Task: estimate the DFT (PBEsol) result for Cr substituting for Fe (site 1 of 3) in Fe6Pt3PdNi2 in P4/mmm (16.7% Cr).
Answer: length of lattice vector a 2.626 angstrom, c 21.79 angstrom, average distance from the dopant site to its 12 nearest neighbors 2.578 angstrom and relative change in volume per atom -0.339 %

Q: What does r2SCAN meta-GGA give for LaRuCo2 in R3m?
A: The length of lattice vector a is 4.185 angstrom, the c is 15.25 angstrom, the D$_{calc}$ is 7.710 g/cm³, the average nearest-neighbor distance is 2.535 angstrom and the shortest nearest-neighbor distance is 2.432 angstrom.

Q: What does r2SCAN meta-GGA give for tetragonal CdBeGe$_2$As$_4$ in I$\bar{4}$?
A: The length of lattice vector a is 5.660 angstrom and the c is 11.20 angstrom.

Q: What does r2SCAN meta-GGA give for a Sn substitutional on In ($\mathrm{Sn_{In}}$) in monoclinic AlIn$_2$Sb$_3$ in Cm (substitution level 1/10)?
A: The length of lattice vector a is 7.887 angstrom, the lattice parameter b is 13.69 angstrom, the c is 4.549 angstrom, the average distance from the dopant site to its 4 nearest neighbors is 2.894 angstrom and the relative change in volume per atom is 1.090 %.

Q: What does r2SCAN meta-GGA give for a Cr substitutional on Mn ($\mathrm{Cr_{Mn}}$) in orthorhombic Ni$_3$Co$_3$FeMn in Pmmm (substitution level 1/4) (remark: doubtful: the cells may differ in a second way, such as a distortion that only some of them made, so their differences needn't come from the stated change)?
A: The length of lattice vector a is 3.586 angstrom, the lattice parameter b is 3.665 angstrom, the c is 6.777 angstrom, the average distance from the dopant site to its 12 nearest neighbors is 2.503 angstrom and the relative change in volume per atom is -0.496 %.

Q: What does r2SCAN meta-GGA give for monoclinic Nb$_9$Ta$_2$ in C2/m?
A: The length of lattice vector a is 13.62 angstrom, the lattice parameter b is 4.672 angstrom, the c is 7.179 angstrom, the D$_{calc}$ is 10.05 g/cm³, the average nearest-neighbor distance is 2.836 angstrom and the β angle of the conventional unit cell is 120.0 degrees.

Q: What does r2SCAN+rVV10 give for an In substitutional on Sn ($\mathrm{In_{Sn}}$) (site 2 of 3) in trigonal Sn$_5$Te$_7$ in P$\bar{3}$m1 (substitution level 1/15)?
A: The length of lattice vector a is 4.272 angstrom, the c is 24.08 angstrom, the average distance from the dopant site to its 6 nearest neighbors is 3.032 angstrom and the relative change in volume per atom is -0.039 %.

Task: estimate the r2SCAN meta-GGA result for Ag substituting for Cu in CuTi2Te4 in I41/amd (1 in 4).
Answer: length of lattice vector a 8.088 angstrom, c 11.44 angstrom, average distance from the dopant site to its 4 nearest neighbors 2.682 angstrom and relative change in volume per atom 2.047 %

Task: estimate the r2SCAN meta-GGA result for tetragonal AuCsH$_3$ in I4/mmm.
Answer: length of lattice vector a 6.417 angstrom and c 9.082 angstrom

Q: What does r2SCAN meta-GGA give for a Bi substitutional on Mg ($\mathrm{Bi_{Mg}}$) in orthorhombic magnesium germanium nitride in Pna2$_1$ (25% Bi doping)?
A: The length of lattice vector a is 5.623 angstrom, the lattice parameter b is 6.803 angstrom, the c is 5.320 angstrom, the average distance from the dopant site to its 4 nearest neighbors is 2.434 angstrom and the relative change in volume per atom is 8.345 %.

Task: estimate the HSE06+D3 result for GaTe in R-3m.
Answer: length of lattice vector a 4.091 angstrom, c 25.66 angstrom, D$_{calc}$ 5.286 g/cm³, average nearest-neighbor distance 2.553 angstrom and mean layer spacing 8.555 angstrom
Measurements on GaTe (monoclinic, C2/m) find a density of 5.44 g/cm³.

Task: estimate the r2SCAN meta-GGA result for hexagonal Ti$_4$SiC$_2$S in P$\bar{6}$m2.
Answer: length of lattice vector a 3.128 angstrom, c 11.99 angstrom, D$_{calc}$ 4.507 g/cm³, average nearest-neighbor distance 2.250 angstrom and shortest nearest-neighbor distance 2.135 angstrom

Q: What does r2SCAN meta-GGA give for a Pt substitutional on Rh ($\mathrm{Pt_{Rh}}$) (site 2 of 5) in tetragonal Rh$_{14}$FeCr in P4/mmm (substitution level 1/28) (remark: doubtful)?
A: The length of lattice vector a is 5.367 angstrom, the c is 7.590 angstrom, the average distance from the dopant site to its 12 nearest neighbors is 2.710 angstrom and the relative change in volume per atom is 0.326 %.

Q: What does DFT (PBEsol) give for a substitutional nitrogen impurity at the oxygen site (N_O) in FeMoO4 in F-43m, cubic (1 in every 16 substituted)?
A: The length of lattice vector a is 8.432 angstrom, the average distance from the dopant site to its 2 nearest neighbors is 1.783 angstrom and the relative change in volume per atom is -0.154 %.

Q: What does r2SCAN meta-GGA give for orthorhombic IrSrSi$_2$Ge in Fmm2?
A: The length of lattice vector a is 6.091 angstrom, the lattice parameter b is 6.113 angstrom, the c is 10.14 angstrom, the D$_{calc}$ is 7.186 g/cm³, the average nearest-neighbor distance is 2.565 angstrom and the nearest-neighbor distance averaged over Ge atoms is 2.484 angstrom.

Task: estimate the HSE06 hybrid DFT result for B substituting for Ga (site 2 of 2) in hexagonal Ga2S3 in P61 (1 in 12).
Answer: length of lattice vector a 6.434 angstrom, c 17.97 angstrom, average distance from the dopant site to its 4 nearest neighbors 1.957 angstrom and relative change in volume per atom -3.719 %

Q: What does r2SCAN meta-GGA give for Pt substituting for Ni (site 3 of 3) in CoNi4O8 in C2/m (1 in 8)?
A: The length of lattice vector a is 9.858 angstrom, the lattice parameter b is 5.718 angstrom, the c is 5.683 angstrom, the average distance from the dopant site to its 6 nearest neighbors is 1.994 angstrom and the relative change in volume per atom is 3.245 %.

Task: estimate the r2SCAN meta-GGA result for monoclinic Hf$_5$C$_4$N in C2/m.
Answer: length of lattice vector a 5.653 angstrom, lattice parameter b 16.35 angstrom and c 3.269 angstrom

Task: estimate the DFT (PBEsol) result for an Au substitutional on W ($\mathrm{Au_{W}}$) in monoclinic AlWO$_4$ in C2/m (substitution level 1/6).
Answer: length of lattice vector a 9.177 angstrom, lattice parameter b 5.802 angstrom, c 4.595 angstrom, average distance from the dopant site to its 6 nearest neighbors 2.240 angstrom and relative change in volume per atom 2.759 %

Task: estimate the r2SCAN meta-GGA result for a Sn substitutional on Ga ($\mathrm{Sn_{Ga}}$) (site 1 of 2) in tetragonal Al$_4$Ga$_3$As$_7$ in I$\bar{4}$m2 (substitution level 1/6).
Answer: length of lattice vector a 4.054 angstrom, c 39.84 angstrom, average distance from the dopant site to its 4 nearest neighbors 2.650 angstrom and relative change in volume per atom 2.429 %

Q: What does r2SCAN meta-GGA give for Ca substituting for Mg in Mg2Pt6B in Fm-3m (1 in 8)?
A: The length of lattice vector a is 8.111 angstrom, the average distance from the dopant site to its 12 nearest neighbors is 2.928 angstrom and the relative change in volume per atom is 1.088 %.

Task: estimate the r2SCAN meta-GGA result for orthorhombic AlIn$_3$As$_2$Sb$_2$ in Fmm2.
Answer: length of lattice vector a 8.783 angstrom, lattice parameter b 8.829 angstrom and c 12.45 angstrom

Task: estimate the r2SCAN meta-GGA result for a Pb substitutional on Sb ($\mathrm{Pb_{Sb}}$) (site 2 of 3) in orthorhombic Pd$_3$YBa$_2$Sb$_4$ in C222 (substitution level 1/12).
Answer: length of lattice vector a 6.708 angstrom, lattice parameter b 6.714 angstrom, c 11.89 angstrom, average distance from the dopant site to its 4 nearest neighbors 2.814 angstrom and relative change in volume per atom 0.416 %

Q: What does r2SCAN meta-GGA give for F substituting for O (next to 3 Na, 2 Ni and 1 Pb) in Na2NiPbO4 in P2/m (6.25% F)?
A: The length of lattice vector a is 5.479 angstrom, the lattice parameter b is 3.258 angstrom, the c is 5.703 angstrom, the average distance from the dopant site to its 6 nearest neighbors is 2.381 angstrom and the relative change in volume per atom is 1.810 %.